{"compound": "pristine molybdenum (110) substrate", "system": "surface Mo atom (bonded to H and 10 Mo; level with the adsorbate-free surface's top heavy atom; one of 2 alike) beside reacted BuSH (split into C4H9S (on Mo) and H (on Mo)), at a coverage of 0.89/nm²", "method": "r2SCAN ΔSCF on r2SCAN+rVV10 geometries", "remark": "its lab check passed, but had no case like this; other products may be lower", "Mo 3d5/2 XPS peak position on a Fermi-referenced binding-energy scale calibrated with one measured line [eV]": 227.75, "Mo 3d5/2 core-level shift with respect to the substrate line [eV]": -0.15, "initial-state contribution to the Mo 3d5/2 core-level shift relative to the substrate peak [eV]": -0.01, "screening component of the substrate-referenced molybdenum 3d5/2 binding-energy shift [eV]": -0.14}